First-principles data

orthorhombic silicon(IV) sulfide, -1.5% strain applied along the [010] axis / PBE+D3 / mean electron effective mass: 0.96 electron masses
CaCdAsBr (P-6m2) / MACE-MPA-0 (machine-learned potential) / lowest optical phonon at the zone centre (negative if imaginary): 26.42 cm⁻¹
α-Ti (P63/mmc), +0.8% biaxial strain in the (0001) plane / revTPSS / density of states within about 0.2 eV of the Fermi level: 1.015 states/eV per atom / energy relative to the unstrained cell: 0.808 meV/atom / mean in-plane stress, positive in tension: 1.696 GPa
B2SbAs (#115) / SevenNet-0 (machine-learned potential) / volume: 16.1 Å³ per atom
ordered MgMnS0.5Se0.5Te (#99), cell parameters taken from Mg2Zn2SSeTe2 / rev-vdW-DF2 / net magnetic moment: 1.20 μB per atom
Ag2InSn (#187) / PBE / formation energy: 0.06 eV per atom
rutile germanium(IV) oxide, under biaxial strain of +2.4% in the (001) plane, other dimensions fixed / rigid-ion Morse (force field) / lowest optical phonon at the zone centre (negative if imaginary): 210.6 cm⁻¹
ZrMoN2 (#164), P-3m1 configuration, 8% heteroatomic pairs / MS2 / density of states within about 0.4 eV of the Fermi level: 0.433 states/eV per atom